Calculated properties

Within GGA-PBE, MgCu2-type Zn₂Zr (-3% uniaxial deformation along [001]) is found to have an electronic density of states near the Fermi level (within about 0.2 eV) of 1.206 states/eV per atom.
Within LDA, beta-MgPd3 (Pm-3m) is found to have an electronic density of states near the Fermi level (within about 0.2 eV) of 0.960 states/eV per atom and a Fermi velocity averaged over the Fermi surface of 3.303 10⁵ m/s.
TiZrN (#31) was studied in BLYP, where its electronic density of states near the Fermi level (within about 0.2 eV) equals 0.555 states/eV per atom.
Within LDA, bcc Cr is found to have an electronic density of states near the Fermi level (within about 0.2 eV) of 0.685 states/eV per atom, a Fermi velocity averaged over the Fermi surface of 5.542 10⁵ m/s, a Voigt–Reuss–Hill shear modulus of 134.3 GPa, a Hill Young's modulus E_H of 350.7 GPa, a stiffness matrix element C11 of 561.0 GPa and a stiffness matrix element C12 of 170.2 GPa. Experiment gives it a shear modulus of 115.4 GPa, a Young's modulus of 279.2 GPa (298 K), a C11 of 339.8 GPa (bcc, 298 K) and a C12 of 67.8 GPa (bcc, single crystal, 298 K).
Within LDA, AuCuAl (F-43m) is found to have an electronic density of states near the Fermi level (within about 0.2 eV) of 0.353 states/eV per atom, a Fermi velocity averaged over the Fermi surface of 11.76 10⁵ m/s, a Voigt–Reuss–Hill shear modulus of 3.80 GPa, a Hill Young's modulus E_H of 11.30 GPa, a stiffness matrix element C11 of 142.3 GPa and a stiffness matrix element C12 of 125.7 GPa.
Within GGA-PBEsol, NbTiHfN₃ (#107) is found to have an electronic density of states near the Fermi level (within about 0.2 eV) of 0.376 states/eV per atom, a Voigt–Reuss–Hill shear modulus of 161.9 GPa, a Hill Young's modulus E_H of 408.5 GPa, a stiffness matrix element C11 of 524.5 GPa, a stiffness matrix element C12 of 266.3 GPa and a stiffness matrix element C13 of 112.8 GPa.
Within GGA-PBE, hcp Mg (P63/mmc) (at 2 GPa) is found to have an electronic density of states near the Fermi level (within about 0.2 eV) of 0.400 states/eV per atom, a Fermi velocity averaged over the Fermi surface of 9.856 10⁵ m/s, an intraband plasma frequency ω_p (isotropic average) of 7.675 eV, a ħω_p,ab of 7.531 eV, an ω_p ∥ c of 7.954 eV and an orientationally averaged ρλ figure of merit of 9.551 10⁻¹⁶ Ω m².
Within GGA-PBEsol, Al₃NiCoPt (#99) is found to have an electronic density of states near the Fermi level (within about 0.2 eV) of 0.489 states/eV per atom, a Voigt–Reuss–Hill shear modulus of 75.21 GPa, a Hill Young's modulus E_H of 199.4 GPa, a stiffness matrix element C11 of 262.7 GPa, a stiffness matrix element C12 of 138.1 GPa and a stiffness matrix element C13 of 171.5 GPa.
Within GGA-PBEsol, CrB-type NbB (#63) (+2.25% [010]/[001] shear strain) is found to have an electronic density of states near the Fermi level (within about 0.2 eV) of 0.236 states/eV per atom, a Fermi velocity averaged over the Fermi surface of 5.905 10⁵ m/s, an intraband plasma frequency ω_p (isotropic average) of 4.879 eV, an orientationally averaged ρλ figure of merit of 13.89 10⁻¹⁶ Ω m², an E_strain of 3.516 meV atom⁻¹ and a shear stress of 4.484 GPa.
InTi₂Ge (#194) was studied in GGA-PBE, where its electronic density of states near the Fermi level (within about 0.2 eV) equals 0.624 states/eV per atom.
Within r²SCAN, V (#229) (+1.5% uniaxial deformation along [001]) is found to have an electronic density of states near the Fermi level (within about 0.2 eV) of 1.669 states/eV per atom, a Fermi velocity averaged over the Fermi surface of 4.104 10⁵ m/s, an intraband plasma frequency ω_p (isotropic average) of 8.164 eV, a ħω_p,ab of 8.199 eV, an ω_p ∥ c of 8.095 eV and an orientationally averaged ρλ figure of merit of 3.534 10⁻¹⁶ Ω m². Experiment gives unstrained V (Im-3m) a plasma energy of 5.29 eV (from infrared Drude fit, optical) and a plasma energy of 5.2 eV.
B2 AlCo (#221) (uniaxially strained by +2% along [001], zero transverse strain) was studied in r²SCAN, where its electronic density of states near the Fermi level (within about 0.2 eV) equals 0.372 states/eV per atom, its intraband plasma frequency ω_p (isotropic average) equals 3.772 eV, its ħω_p,ab equals 3.710 eV, its ω_p ∥ c equals 3.894 eV, its orientationally averaged ρλ figure of merit equals 19.50 10⁻¹⁶ Ω m² and its basal-plane ρλ equals 21.09 10⁻¹⁶ Ω m².